Within r²SCAN+rVV10, a (110)-oriented surface of tetragonal InAuZn2Te4 (I-42m) is found to have an E_surf of 0.38 J/m².
tetragonal Os4Ni2Sc3 (I41/amd) was studied in DFT (r2SCAN), where its mean atomic volume equals 15.6 Å^3/atom.
tetragonal TaAlZn2N4 (I-42m) (temperature: 300) was studied in Boltzmann equation in the hybrid HSE06, where its average κ_L at 300 K (HSE06, BTE) equals 44.34 W/(m K), its lowest directional lattice thermal conductivity at 300 K from the Boltzmann transport equation with HSE06 equals 41.88 W/(m K), its lattice thermal conductivity anisotropy ratio κ_max/κ_min at 300 K (BTE, HSE06) equals 1.09, its phonon ⟨Γ/ω⟩ at 300 K (HSE06, BTE) equals 0.78 % and its coherence (tunnelling) conductivity normalised to total κ_L at 300 K (HSE06 + BTE) equals 0.31 %.
tetragonal BePt7TiSi (I4mm) was studied in DFT (r2SCAN), where its blueshift of the highest-frequency Raman-active mode under 1% linear compression equals 28.7 cm^-1.